r2SCAN+rVV10 predicts that R-3c Zr3O(10-11) on Pm-3m HoHg(110) has an ideal work of separation of 2.50 J/m², a minimum interfacial distance of 2.38 Å and a junction contact potential of -0.55 eV.
r2SCAN+rVV10 gives the Rh (001)–LaAlO3 (10−10) (rhombohedral perovskite structure) interface (remark: this method failed a lab check: a work of adhesion's change between two substrates) an ideal work of separation of 1.52 J/m², a Wad (capped at 2γ_metal) of 1.52 J/m² and a Young–Dupré contact angle of 120 °.
r²SCAN gives the crystalline Al3Ti–a-Al2O3 interface (remark: a learned potential made the glass; this method failed its lab check) an EWF of 3.501 eV.
r2SCAN+rVV10 with HSE06 band edges predicts that the P3121 GeO2 (10-11)/Pnma P2O5 (100) heterojunction has a valence band lineup (GeO2 measured from P2O5) of 0.59 eV and a conduction band lineup (GeO2 measured from P2O5) of -1.58 eV.
r2SCAN+rVV10 with HSE06 band edges predicts that the Fm-3m LiH (100)/P63/mmc InSe (0001) heterojunction has a valence band lineup (LiH measured from InSe) of 0.49 eV and a conduction band lineup (LiH measured from InSe) of 3.34 eV.
r2SCAN+rVV10 predicts that F-43m ZnSe(110) on P-4m2 AlInAs2(100) [zincblende (110)], fit 3 has a work of separation W_sep of 0.59 J/m², a minimum distance across the interface of 2.39 Å and a potential energy step across the interfacial dipole layer of -0.09 eV.
r2SCAN with HSE06 band edges predicts that the largely disordered Be3Pt–a-ZrO2 interface (remark: a learned potential made the glass; doubtful) has a p-type SBH of 4.035 eV.
r2SCAN+rVV10 gives the CoAl (110)–TaC (110) (rock salt structure) interface an ideal work of separation of 4.01 J/m², a Wad (capped at 2γ_metal) of 4.01 J/m², a Young–Dupré contact angle of 60 ° and an interfacial separation of 2.02 Å.
r2SCAN+rVV10 predicts that P6/mmm HfB2 (10-11) with a R-3m PdCoO2 (01-12) overlayer has an ideal work of separation of 2.85 J/m², a minimum interfacial distance of 1.47 Å and a junction contact potential of 0.63 eV.
r2SCAN with HSE06 band edges predicts that the HfW–a-HfO2 interface (remark: a learned potential made the glass; doubtful) has a p-type SBH of 4.378 eV.
r2SCAN+rVV10 gives Pt(111) on C(111) (diamond structure) an interfacial separation of 1.98 Å.
r2SCAN+rVV10 with HSE06 band edges gives R-3m NaLuS2(0001) on P63/mmc MoSe2(0001) a valence band lineup (NaLuS2 measured from MoSe2) of 0.87 eV and a conduction band lineup (NaLuS2 measured from MoSe2) of 2.71 eV.
r2SCAN+rVV10 with HSE06 band edges gives Fm-3m CoSi2(111) on R-3m KNdTe2(10-14) (remark: this method failed a lab check: a barrier's change between two metals on one substrate; 4f levels left out) an n-type SBH of 0.88 eV and a p-type SBH of 0.70 eV.
r2SCAN+rVV10 predicts that P-4m2 Ga2AsP (100) [zincblende (110)] with a Fd-3m Si (110) overlayer, coincidence cell 3 has a work of separation W_sep of 1.97 J/m², a minimum distance across the interface of 2.31 Å and a potential energy step across the interfacial dipole layer of 0.25 eV.
r2SCAN+rVV10 gives R3m InSe (0001) with a Fm-3m YSe (100) overlayer a minimum interfacial distance of 2.82 Å and a dipole potential step across the interface of -2.05 eV.
r²SCAN predicts that PtBi2 on diamond(001) has an interfacial energy σ of 4.71 J/m².
HSE06 gives S in place of As at the interface of Pd(001) on GaAs(001) (1.56×10¹⁴ per cm²) (remark: a coarse k-mesh; an idealized interface; the same calculation in r2SCAN failed its lab check on Si and Ge) an n-type SBH modulation by the interfacial dopant, relative to the undoped contact of -0.25 eV.
r2SCAN+rVV10 predicts that P63/mmc Ti(10-10) on P63/mmc Mg(10-11) has an ideal work of separation of 2.56 J/m², a minimum interfacial distance of 2.84 Å and a junction contact potential of 0.21 eV.
r²SCAN predicts that Mo-for-Ti substitution at the TiSi/Si interface, TiSi(101) ∥ Si(001) (1.69 x 10^14 cm^-2) (remark: an idealized interface; this method failed its lab check) has an n-type Schottky barrier height of 0.37 eV and a hole barrier height of 0.41 eV.
r2SCAN with HSE06 band edges gives crystalline Ta3WN4 on amorphous ZrO2 (remark: a learned potential made the glass; doubtful) a p-type SBH of 3.707 eV.
a dielectric-dependent hybrid+SOC predicts that a K0.5Na0.5Ta0.25Nb0.75O3/K0.5Ag0.5Ta0.25Sb0.75O3 heterostructure, coherently strained to (001)-oriented K0.5Na0.5Ta0.25Nb0.75O3 has a valence band lineup (K0.5Na0.5Ta0.25Nb0.75O3 measured from K0.5Ag0.5Ta0.25Sb0.75O3) of -0.129 eV, a calculated Eg(K0.5Na0.5Ta0.25Nb0.75O3) of 3.202 eV and a calculated Eg(K0.5Ag0.5Ta0.25Sb0.75O3) of 2.804 eV.
r2SCAN with HSE06 band edges gives the InGaP2 (110)/Na interface (remark: this method failed a lab check: a barrier's change between two contacts on one III–V crystal; this method failed a lab check: a barrier's change between two nitrides or other such compounds on Si or Ge) an n-type SBH of 0.55 eV and a p-type SBH of 1.18 eV.
r2SCAN+rVV10 gives P-3m1 HfS2 (0001) with a F-43m CuCl (111)A overlayer an ideal work of separation of 0.58 J/m² and a minimum interfacial distance of 2.19 Å.
r2SCAN+rVV10 gives the Ru (0001)–CaTiO3 (001) (orthorhombic perovskite structure) interface (remark: this method failed a lab check: a work of adhesion's change between two substrates) an ideal work of separation of 1.41 J/m², a Wad (capped at 2γ_metal) of 1.41 J/m² and a Young–Dupré contact angle of 124 °.
r2SCAN+rVV10 gives Pnma Sb2Se3 (100) with a Fm-3m Fe3Si (110) overlayer (remark: this method failed a lab check: work of separation) an ideal work of separation of 1.79 J/m².
r2SCAN with HSE06 band edges predicts that the InGaP2 (001)/Mo3Si interface (remark: this method failed a lab check: a barrier's change between two contacts on one III–V crystal; this method failed a lab check: a barrier's change between two nitrides or other such compounds on Si or Ge) has an n-type SBH of 0.78 eV and a p-type SBH of 0.96 eV.
r²SCAN gives the c-BN (001)/RhSn interface an interfacial energy σ of 4.73 J/m².
r2SCAN+rVV10 gives I4/mcm Ta2Ni(110) on C2/m CuAl(10-1) an ideal work of separation of 4.83 J/m², a minimum interfacial distance of 2.58 Å and a junction contact potential of -0.50 eV.
r2SCAN with HSE06 band edges predicts that the Ge (111)/TaMoN interface (remark: this method failed its lab check) has an n-type SBH of 0.70 eV and a p-type SBH of -0.05 eV.
r2SCAN+rVV10 gives F-43m ZnSe (110) with a P63/mmc NiAs (10-10) overlayer a minimum interfacial distance of 2.54 Å and a dipole potential step across the interface of -0.01 eV.
r²SCAN predicts that the 3C-SiC (001)/Zr3Si2 interface has an interfacial energy σ of 1.65 J/m².
r2SCAN+rVV10 gives the Al (111)–HfO2 (−111) (baddeleyite structure) interface an interfacial separation of 1.88 Å.